| Crystal | Symmetry | Method | Remark | Result |
|---|---|---|---|---|
| hexagonal LiRh₆Si₄ | P6̄m2, hexagonal | r2SCAN | - | resistivity at 300 K 28.7 μΩ cm |
| cubic TiAuCuZn | F4̄3m, cubic | r2SCAN+SOC | - | volume 14.7 Å³ per atom |
| P4Se3O4 | Amm2 | r2SCAN | - | volume 20.3 Å³ per atom |
| orthorhombic La₂YTi | Pmmm, orthorhombic | PBEsol | - | volume 28.2 Å³ per atom |
| orthorhombic Zn₄SeTe₃ | Cmmm, orthorhombic | PBEsol | - | bulk modulus 68 GPa |
| tetragonal YCr₂SiP | I4mm, tetragonal | r2SCAN+SOC | not the ground state | density of states within about 0.2 eV of the Fermi level 0.590 states/eV per atom; largest spin moment on one atom 2.474 μB; largest orbital moment on one atom, in size 0.006 μB |
| trigonal RhIr | P3̄m1, trigonal | rSCAN | - | volume 14.1 Å³ per atom |
| YOH | R-3m | r2SCAN | - | density 4.641 g/cm³; mean distance to the nearest neighbour 2.262 Å; lattice constant a 3.762 Å; lattice constant c 18.55 Å; mean distance from the Y site to its 8 nearest neighbours 2.317 Å |